DFT results

r2SCAN + SOC run on Sr₃In₄Pb (Cmcm, no. 63), n-type conduction (remark: The undoped crystal's own electrons and holes change the coefficient by 10 μV/K or more up to 10²¹ per cm³ at 300 K, up to 10²¹ at 600 K and up to 10²¹ at 900 K, and the second set's often at heavier doping and lower temperature too. Those values, of which some even have their sign reversed, hang on the overlap, and on giving electrons and holes the same relaxation time. r2SCAN can close a real gap. HSE06 gives these bands no gap) finished: Seebeck coefficient at 300 K (doping 1e+18 per cm³) = 1 μV/K, Seebeck coefficient at 300 K (doping 1e+19 per cm³) = 1 μV/K
r2SCAN + SOC run on MnFeCo₂ (Imm2, no. 44) finished: magnetic anisotropy constant = 0.099 MJ/m³, magnetic anisotropy energy = 0.0073 meV per magnetic atom, magnetic anisotropy field = 0.10 T, magnetic hardness parameter = 0.14, bound on the energy product = 190 kJ/m³